DFT results

* ordered Hf₀.₅Zr₀.₅O₂ in Pc, defect pair of carbon incorporated on the oxygen sublattice and lanthanum incorporated on the hafnium sublattice, polar orthorhombic phase, Hf and Zr in alternate (001) planes, charge 0, spin 1/2, on the O site with 2 Hf and 2 Zr at a mean 2.19 Å, about C1 symmetry, nucleus: Hf with 6 O at 2.00 to 2.30 Å and 1 C at 2.17 Å, 2.17 Å from the atom with the most spin: HSE06 (remark: this charge is never the stable one; the isotropic part lacks core polarization) hafnium-177 hyperfine interaction tensor eigenvalue closest to zero 0.90 MHz, ¹⁷⁷Hf A-tensor eigenvalue of intermediate magnitude 2.06 MHz, principal component of A(¹⁷⁷Hf) with the largest absolute value 7.64 MHz
* monoclinic hafnium dioxide in P2₁/c, defect pair of scandium incorporated on the hafnium sublattice and tungsten incorporated on the hafnium sublattice, charge +2, spin 1/2, about C1 symmetry, nucleus: Hf with 7 O at 2.03 to 2.20 Å, 2.14 Å from the atom with the most spin: HSE06 (remark: the isotropic part lacks core polarization) hafnium-177 hyperfine interaction tensor eigenvalue closest to zero -17.2 MHz, ¹⁷⁷Hf A-tensor eigenvalue of intermediate magnitude -18.4 MHz, principal component of A(¹⁷⁷Hf) with the largest absolute value -20.2 MHz
* hafnium orthosilicate in I4₁/amd, defect pair of boron incorporated on the silicon sublattice and nitrogen incorporated on the oxygen sublattice, charge +3, spin 1/2, about C1 symmetry, nucleus: Hf with 8 O at 2.00 to 2.43 Å, 3.32 Å from the atom with the most spin: HSE06 (remark: the isotropic part lacks core polarization) hafnium-177 hyperfine interaction tensor eigenvalue closest to zero 17.0 MHz, ¹⁷⁷Hf A-tensor eigenvalue of intermediate magnitude 17.3 MHz, principal component of A(¹⁷⁷Hf) with the largest absolute value 25.3 MHz